Calculated properties

MnFeSi [P-62m] was studied in DFT-r2SCAN, where its manganese phonon band centre equals 192 cm-1, its iron phonon band centre equals 225 cm-1 and its silicon phonon band centre equals 332 cm-1.